rev-vdW-DF2 run on reaction ZrF4* + Si* → ZrF3* + SiF* on Si-terminated ZrSi2(021) (axes c < a < b) (remark: the saddle is only one stage's, and another may be higher; DFT didn't follow the whole path) finished: transition-state Zr–F bond length for the bond being broken = 2.08 Å, F-Si bond length in the transition state (forming bond) = 1.99 Å, magnitude of the imaginary vibrational wavenumber at the saddle point, slab kept rigid = 74 1/cm, net Bader charge of the adsorbate at the transition state = -0.21 e, ZPE correction to Ea,fwd = -0.03 eV